Relaxed structures from a DFT study of Hf on Si's site at the perfect 60° dislocation in Si (Fd-3m)

They can include metastable forms and reference structures, such as a clean host or a free molecule. Learned potentials proposed many of the starting structures, and made any amorphous part.

The defect in the dipole's cell (HfSi575), relaxed in r2SCAN:
576
Lattice="18.2425 -18.9558 -1.0481 21.6862 18.9558 0.6063 0 0 15.3992" pbc="T T T"
Si 23.81 -0.381 -0.201
Si 25.948 0.472 -0.236
Si 17.617 -2.762 -0.064
Si 19.827 -16.2 0.013
Si 22.112 -15.398 0.024
Si 22.259 -5.914 0.048
Si 15.468 -3.603 0.006
Si 22.096 -3.55 -0.038
Si 24.298 -2.71 -0.034
Si 15.489 -15.415 0.077
Si 15.642 -13.068 0.141
Si 22.278 -13.027 0.072
Si 24.551 -12.259 0.112
Si 17.848 -12.243 0.092
Si 17.893 -9.885 0.109
Si 24.597 -9.86 0.108
Si 20.103 -9.079 0.083
Si 13.49 -6.85 0.146
Si 20.048 -6.716 0.051
Si 26.84 -6.616 0.12
Si 15.631 -5.958 0.087
Si 11.295 -3.183 0.143
Si 29.044 -3.244 0.137
Si 13.525 -9.172 0.177
Si 26.853 -9.052 0.167
Si 29.1 -5.731 0.186
Si 11.326 -9.924 0.342
Si 10.888 -0.935 0.332
Si 31.544 -2.563 0.391
Si 9.126 -6.15 0.482
Si 38.797 -0.423 0.519
Si 6.914 -6.798 0.603
Si 9.142 -3.864 0.588
Si 32.173 -0.239 0.552
Si 34.476 0.467 0.563
Hf 29.418 -0.211 0.735
Si 34.947 2.783 0.749
Si 4.991 -2.753 0.757
Si 30.741 3.719 0.897
Si 32.997 6.716 0.884
Si 5.435 -0.415 0.971
Si 7.709 0.309 1.039
Si 1.149 0.411 0.977
Si 30.786 6.025 1
Si 8.399 2.621 1.134
Si 28.6 9.852 1.138
Si 28.775 2.507 1.16
Si 10.839 3.296 1.341
Si 10.84 5.752 1.295
Si 26.466 6.767 1.324
Si 13.086 9.073 1.314
Si 26.411 9.093 1.301
Si 24.308 13.052 1.348
Si 17.674 5.917 1.429
Si 24.306 5.926 1.383
Si 13.092 6.645 1.358
Si 19.887 6.711 1.425
Si 19.838 9.074 1.399
Si 15.342 9.872 1.374
Si 22.051 9.873 1.372
Si 22.099 12.233 1.396
Si 15.391 12.269 1.377
Si 17.666 13.027 1.416
Si 24.46 15.407 1.42
Si 15.617 2.729 1.491
Si 22.309 2.755 1.528
Si 17.825 3.551 1.508
Si 24.466 3.574 1.458
Si 17.83 15.396 1.471
Si 20.119 16.19 1.48
Si 13.966 -0.459 1.673
Si 20.526 -0.408 1.718
Si 16.103 0.39 1.659
Si 22.7 0.414 1.72
Si 27.109 -0.079 1.81
Si 18.765 -15.397 1.95
Si 18.748 -3.565 1.878
Si 25.546 -3.426 1.918
Si 14.368 -2.811 1.925
Si 20.93 -2.754 1.864
Si 16.527 -16.231 1.976
Si 18.936 -13.034 2.005
Si 21.175 -12.229 1.998
Si 21.227 -9.857 2.007
Si 16.794 -9.097 2.038
Si 23.466 -9.058 2.022
Si 16.734 -6.744 2.012
Si 23.431 -6.671 1.984
Si 18.918 -5.925 1.966
Si 25.668 -5.83 2.022
Si 12.359 -3.916 2.046
Si 27.796 -2.5 2.022
Si 14.575 -12.262 2.074
Si 14.61 -9.927 2.098
Si 27.975 -9.906 2.11
Si 30.233 -6.592 2.14
Si 12.429 -6.2 2.123
Si 32.522 -5.856 2.245
Si 10.231 -9.186 2.302
Si 32.647 -3.466 2.31
Si 10.225 -6.883 2.365
Si 34.994 -2.748 2.357
Si 8.122 -2.957 2.547
Si 35.5 -0.416 2.455
Si 37.773 0.388 2.457
Si 31.052 0.701 2.539
Si 5.866 -5.974 2.55
Si 5.937 -3.646 2.649
Si 33.947 3.614 2.704
Si 10.841 -0.904 2.776
Si 31.747 2.93 2.801
Si 34.057 5.94 2.786
Si 2.191 -0.402 2.902
Si 4.479 0.404 2.939
Si 8.564 -0.674 2.96
Si 4.955 2.743 2.996
Si 29.717 6.785 2.96
Si 29.695 9.093 3.028
Si 7.3 3.469 3.061
Si 7.421 5.863 3.093
Si 27.772 3.492 3.156
Si 27.6 5.871 3.165
Si 9.709 6.61 3.196
Si 11.961 9.921 3.218
Si 25.321 9.908 3.214
Si 12.145 2.628 3.32
Si 14.283 5.884 3.303
Si 16.518 6.699 3.34
Si 23.195 6.721 3.305
Si 16.481 9.08 3.308
Si 23.141 9.075 3.287
Si 18.721 9.864 3.323
Si 18.774 12.232 3.337
Si 25.35 12.239 3.257
Si 21.016 13.028 3.331
Si 25.589 2.821 3.401
Si 14.39 3.5 3.379
Si 21.171 3.561 3.433
Si 21.008 5.919 3.354
Si 21.19 15.389 3.393
Si 23.435 16.214 3.372
Si 12.681 0.306 3.501
Si 18.987 2.753 3.453
Si 17.211 -0.42 3.626
Si 19.373 0.405 3.616
Si 23.875 -0.388 3.686
Si 22.105 -3.547 3.807
Si 17.628 -2.763 3.793
Si 24.318 -2.722 3.83
Si 26.016 0.514 3.75
Si 19.827 -16.198 3.864
Si 15.486 -15.423 3.914
Si 22.108 -15.392 3.873
Si 22.277 -13.024 3.921
Si 17.848 -12.247 3.939
Si 20.103 -9.079 3.929
Si 20.049 -6.715 3.895
Si 15.637 -5.956 3.942
Si 22.261 -5.913 3.895
Si 15.482 -3.601 3.851
Si 11.216 -3.006 3.855
Si 15.639 -13.071 3.977
Si 24.549 -12.256 3.958
Si 17.892 -9.887 3.955
Si 24.597 -9.861 3.955
Si 26.851 -9.054 4.012
Si 26.845 -6.624 3.967
Si 29.095 -5.729 4.032
Si 29.107 -3.269 3.988
Si 13.543 -9.184 4.056
Si 13.51 -6.874 4.05
Si 11.337 -9.907 4.199
Si 31.537 -2.622 4.227
Si 9.134 -6.11 4.316
Si 32.198 -0.315 4.283
Si 6.922 -6.776 4.44
Si 9.132 -3.809 4.41
Si 38.806 -0.427 4.374
Si 34.488 0.415 4.389
Si 5.015 -2.753 4.622
Si 34.951 2.745 4.58
Si 33.016 6.742 4.743
Si 1.136 0.416 4.821
Si 30.797 3.797 4.787
Si 5.535 -0.427 4.861
Si 30.801 6.089 4.868
Si 7.878 0.288 4.976
Si 8.432 2.627 4.994
Si 28.604 9.868 4.973
Si 10.847 5.757 5.148
Si 26.467 6.764 5.057
Si 26.415 9.094 5.091
Si 10.854 3.304 5.198
Si 24.304 5.942 5.225
Si 13.096 6.648 5.207
Si 13.088 9.076 5.163
Si 19.837 9.075 5.248
Si 15.344 9.874 5.223
Si 22.051 9.875 5.22
Si 22.1 12.235 5.246
Si 15.393 12.269 5.228
Si 24.313 13.052 5.204
Si 15.604 2.73 5.337
Si 28.712 2.937 5.252
Si 24.456 3.596 5.307
Si 17.67 5.915 5.278
Si 19.885 6.71 5.275
Si 17.669 13.024 5.266
Si 17.839 15.39 5.323
Si 24.474 15.409 5.282
Si 20.122 16.188 5.329
Si 22.305 2.759 5.365
Si 17.819 3.546 5.356
Si 13.833 -0.501 5.495
Si 15.996 0.38 5.492
Si 20.526 -0.41 5.556
Si 22.684 0.415 5.551
Si 18.756 -3.569 5.73
Si 20.937 -2.755 5.713
Si 27.253 -0.315 5.681
Si 16.521 -16.231 5.824
Si 18.761 -15.402 5.802
Si 21.17 -12.238 5.85
Si 23.415 -6.698 5.834
Si 18.927 -5.927 5.817
Si 12.287 -3.741 5.81
Si 25.537 -3.499 5.787
Si 14.372 -2.81 5.762
Si 18.931 -13.04 5.856
Si 14.599 -12.274 5.927
Si 21.218 -9.868 5.856
Si 16.802 -9.094 5.888
Si 23.456 -9.078 5.872
Si 16.744 -6.74 5.863
Si 12.384 -6.066 5.939
Si 25.648 -5.88 5.872
Si 27.785 -2.631 5.858
Si 14.631 -9.949 5.957
Si 27.975 -9.903 5.958
Si 30.232 -6.596 5.985
Si 10.239 -9.149 6.147
Si 32.524 -5.867 6.103
Si 32.653 -3.482 6.15
Si 10.219 -6.846 6.206
Si 35 -2.755 6.209
Si 35.514 -0.426 6.298
Si 37.784 0.384 6.314
Si 31.407 0.648 6.255
Si 5.884 -5.971 6.402
Si 8.183 -2.958 6.419
Si 29.12 0.872 6.384
Si 5.98 -3.639 6.512
Si 34.008 3.626 6.543
Si 31.822 2.937 6.638
Si 34.078 5.951 6.635
Si 2.169 -0.401 6.734
Si 4.438 0.414 6.749
Si 4.954 2.747 6.838
Si 29.707 6.847 6.814
Si 8.763 -0.731 6.916
Si 7.3 3.483 6.901
Si 7.42 5.872 6.938
Si 29.699 9.145 6.877
Si 27.507 6.147 7.027
Si 9.708 6.615 7.044
Si 27.576 3.863 7.062
Si 23.145 9.083 7.137
Si 11.963 9.921 7.068
Si 25.341 9.876 7.05
Si 25.369 12.219 7.099
Si 12.147 2.598 7.179
Si 25.552 2.797 7.237
Si 14.387 3.491 7.233
Si 14.28 5.878 7.155
Si 21.014 5.92 7.201
Si 16.515 6.695 7.191
Si 23.201 6.733 7.153
Si 16.479 9.076 7.157
Si 18.72 9.861 7.173
Si 18.772 12.229 7.189
Si 21.013 13.025 7.181
Si 21.184 15.385 7.243
Si 23.423 16.214 7.218
Si 18.988 2.755 7.3
Si 21.174 3.561 7.279
Si 17.199 -0.416 7.44
Si 12.744 0.282 7.424
Si 19.369 0.405 7.445
Si 23.81 -0.397 7.506
Si 25.951 0.449 7.491
Si 17.619 -2.758 7.634
Si 19.832 -16.204 7.716
Si 22.114 -15.402 7.726
Si 20.045 -6.72 7.749
Si 22.256 -5.92 7.745
Si 15.471 -3.596 7.705
Si 22.098 -3.555 7.659
Si 24.305 -2.732 7.674
Si 15.49 -15.43 7.773
Si 15.641 -13.08 7.838
Si 22.277 -13.032 7.773
Si 24.549 -12.266 7.811
Si 17.847 -12.249 7.791
Si 17.891 -9.89 7.807
Si 24.594 -9.87 7.807
Si 20.101 -9.083 7.781
Si 13.497 -6.834 7.845
Si 26.841 -6.639 7.819
Si 15.638 -5.949 7.786
Si 29.096 -3.297 7.841
Si 11.295 -3.18 7.842
Si 13.54 -9.151 7.875
Si 26.849 -9.066 7.865
Si 29.095 -5.748 7.886
Si 11.341 -9.882 8.042
Si 10.886 -0.931 8.031
Si 31.54 -2.625 8.065
Si 9.126 -6.145 8.181
Si 38.814 -0.43 8.236
Si 32.238 -0.319 8.188
Si 34.514 0.401 8.24
Si 6.912 -6.789 8.303
Si 9.141 -3.859 8.287
Si 34.957 2.736 8.435
Si 4.99 -2.756 8.457
Si 30.802 3.841 8.589
Si 33.027 6.769 8.581
Si 5.43 -0.417 8.672
Si 7.705 0.307 8.739
Si 1.159 0.407 8.687
Si 30.813 6.126 8.697
Si 29.051 0.904 8.838
Si 8.398 2.619 8.833
Si 28.597 9.863 8.839
Si 28.642 3.154 8.97
Si 10.838 3.295 9.04
Si 10.84 5.751 8.994
Si 26.435 6.816 8.998
Si 13.087 9.07 9.013
Si 26.397 9.129 8.988
Si 24.313 13.041 9.043
Si 17.675 5.921 9.128
Si 24.291 5.94 9.079
Si 13.092 6.643 9.057
Si 19.889 6.714 9.123
Si 19.839 9.077 9.098
Si 15.345 9.865 9.077
Si 22.053 9.877 9.071
Si 22.099 12.235 9.095
Si 15.394 12.257 9.082
Si 17.669 13.02 9.12
Si 24.461 15.399 9.119
Si 15.617 2.732 9.19
Si 22.293 2.755 9.222
Si 17.825 3.555 9.206
Si 24.442 3.588 9.15
Si 17.838 15.386 9.179
Si 20.124 16.185 9.185
Si 13.965 -0.455 9.373
Si 20.51 -0.41 9.41
Si 27.173 -0.287 9.429
Si 16.101 0.393 9.359
Si 22.679 0.411 9.407
Si 18.746 -3.567 9.575
Si 25.533 -3.492 9.632
Si 14.371 -2.806 9.625
Si 20.927 -2.756 9.559
Si 16.528 -16.238 9.675
Si 18.764 -15.401 9.65
Si 18.932 -13.039 9.705
Si 21.169 -12.237 9.698
Si 21.218 -9.868 9.706
Si 16.795 -9.098 9.737
Si 23.455 -9.076 9.721
Si 16.734 -6.744 9.712
Si 23.415 -6.696 9.683
Si 18.917 -5.927 9.665
Si 25.648 -5.876 9.718
Si 12.361 -3.909 9.746
Si 27.772 -2.599 9.691
Si 14.579 -12.262 9.769
Si 14.612 -9.926 9.797
Si 27.973 -9.913 9.809
Si 30.228 -6.612 9.836
Si 12.434 -6.191 9.823
Si 10.237 -9.165 10.005
Si 32.518 -5.874 9.952
Si 32.637 -3.489 9.995
Si 31.158 0.711 10
Si 10.228 -6.866 10.066
Si 34.986 -2.757 10.059
Si 8.122 -2.957 10.249
Si 35.498 -0.427 10.164
Si 37.771 0.381 10.171
Si 5.866 -5.974 10.255
Si 5.937 -3.646 10.351
Si 33.96 3.615 10.372
Si 10.841 -0.901 10.476
Si 31.755 2.938 10.461
Si 34.059 5.945 10.476
Si 2.192 -0.408 10.612
Si 4.479 0.401 10.644
Si 8.563 -0.674 10.66
Si 4.954 2.74 10.699
Si 29.72 6.821 10.671
Si 29.699 9.124 10.734
Si 7.3 3.466 10.762
Si 7.42 5.859 10.793
Si 27.542 6.064 10.907
Si 9.707 6.606 10.896
Si 11.961 9.911 10.92
Si 25.321 9.906 10.928
Si 12.145 2.629 11.02
Si 27.62 3.749 10.97
Si 14.284 5.886 11.004
Si 16.519 6.699 11.044
Si 23.192 6.729 11.008
Si 16.482 9.08 11.013
Si 23.139 9.08 10.99
Si 18.723 9.863 11.027
Si 18.775 12.231 11.043
Si 25.351 12.236 10.962
Si 21.018 13.027 11.035
Si 25.541 2.806 11.087
Si 14.391 3.501 11.08
Si 21.169 3.563 11.134
Si 21.006 5.921 11.055
Si 21.19 15.387 11.101
Si 23.437 16.207 11.076
Si 12.681 0.307 11.202
Si 18.985 2.755 11.153
Si 17.209 -0.42 11.325
Si 23.869 -0.386 11.348
Si 19.37 0.407 11.313
Si 26.02 0.488 11.315
Si 22.094 -3.552 11.506
Si 17.628 -2.763 11.492
Si 24.303 -2.729 11.517
Si 19.822 -16.2 11.567
Si 15.472 -15.431 11.604
Si 22.105 -15.395 11.575
Si 22.273 -13.028 11.622
Si 17.841 -12.252 11.638
Si 20.099 -9.084 11.63
Si 20.044 -6.719 11.596
Si 15.639 -5.955 11.642
Si 22.256 -5.919 11.593
Si 15.483 -3.6 11.551
Si 11.217 -3.003 11.557
Si 15.631 -13.077 11.676
Si 24.545 -12.263 11.659
Si 17.887 -9.891 11.656
Si 24.591 -9.869 11.655
Si 26.846 -9.067 11.713
Si 26.833 -6.643 11.666
Si 29.082 -5.753 11.728
Si 29.071 -3.307 11.672
Si 13.546 -9.181 11.755
Si 13.512 -6.872 11.75
Si 11.341 -9.901 11.897
Si 31.488 -2.637 11.896
Si 9.135 -6.107 12.021
Si 32.035 -0.307 11.953
Si 34.386 0.414 12.047
Si 6.923 -6.773 12.147
Si 9.133 -3.806 12.113
Si 38.79 -0.427 12.09
Si 5.017 -2.754 12.325
Si 34.932 2.734 12.261
Si 33.023 6.749 12.437
Si 1.127 0.413 12.53
Si 30.827 3.798 12.466
Si 5.538 -0.428 12.564
Si 30.812 6.092 12.562
Si 7.881 0.288 12.678
Si 8.433 2.627 12.695
Si 28.604 9.871 12.688
Si 10.846 5.757 12.85
Si 26.45 6.802 12.846
Si 26.408 9.122 12.833
Si 28.696 3.083 12.909
Si 10.855 3.304 12.9
Si 24.298 5.945 12.927
Si 13.096 6.647 12.91
Si 13.088 9.075 12.867
Si 15.343 9.874 12.931
Si 22.052 9.873 12.925
Si 22.101 12.233 12.949
Si 15.39 12.271 12.936
Si 24.315 13.047 12.912
Si 15.605 2.729 13.038
Si 24.449 3.597 13.01
Si 17.672 5.913 12.981
Si 19.886 6.708 12.979
Si 19.838 9.072 12.952
Si 17.666 13.025 12.972
Si 17.825 15.393 13.03
Si 24.477 15.405 12.986
Si 20.112 16.187 13.035
Si 22.3 2.762 13.07
Si 17.82 3.545 13.059
Si 13.834 -0.503 13.196
Si 20.533 -0.408 13.248
Si 15.999 0.379 13.194
Si 22.693 0.42 13.234
Si 27.17 -0.313 13.284
Si 18.753 -3.569 13.43
Si 20.934 -2.754 13.412
Si 16.501 -16.228 13.522
Si 18.749 -15.403 13.501
Si 21.166 -12.239 13.549
Si 23.409 -6.7 13.534
Si 18.926 -5.927 13.518
Si 12.287 -3.745 13.51
Si 25.51 -3.501 13.48
Si 14.372 -2.812 13.463
Si 27.747 -2.613 13.522
Si 18.925 -13.041 13.555
Si 14.592 -12.279 13.626
Si 21.215 -9.87 13.557
Si 16.799 -9.097 13.589
Si 23.453 -9.079 13.572
Si 16.743 -6.742 13.563
Si 12.383 -6.071 13.64
Si 25.642 -5.881 13.569
Si 14.627 -9.954 13.657
Si 27.973 -9.902 13.66
Si 30.228 -6.59 13.682
Si 10.238 -9.16 13.849
Si 32.513 -5.845 13.805
Si 32.616 -3.445 13.841
Si 28.984 0.976 13.85
Si 10.219 -6.855 13.908
Si 34.97 -2.739 13.91
Si 35.416 -0.399 13.988
Si 37.725 0.392 14.012
Si 31.311 0.678 13.957
Si 5.884 -5.97 14.108
Si 8.184 -2.957 14.121
Si 5.982 -3.638 14.214
Si 34.005 3.618 14.226
Si 31.819 2.94 14.342
Si 34.071 5.943 14.331
Si 2.172 -0.4 14.434
Si 4.44 0.415 14.45
Si 4.954 2.748 14.539
Si 29.714 6.82 14.524
Si 8.766 -0.731 14.618
Si 7.3 3.483 14.602
Si 7.419 5.873 14.639
Si 29.703 9.122 14.58
Si 9.707 6.616 14.745
Si 27.535 6.068 14.77
Si 23.146 9.077 14.842
Si 11.96 9.923 14.772
Si 25.338 9.884 14.784
Si 25.368 12.225 14.815
Si 12.148 2.597 14.88
Si 25.578 2.816 14.925
Si 14.388 3.489 14.934
Si 27.672 3.765 14.891
Si 14.28 5.876 14.856
Si 21.015 5.916 14.907
Si 16.515 6.693 14.893
Si 23.203 6.725 14.862
Si 16.479 9.074 14.86
Si 18.719 9.86 14.875
Si 18.772 12.228 14.89
Si 21.012 13.024 14.882
Si 21.183 15.384 14.943
Si 23.422 16.216 14.917
Si 18.99 2.751 15.004
Si 21.176 3.557 14.988
Si 17.207 -0.419 15.141
Si 12.745 0.28 15.125
Si 19.382 0.403 15.146
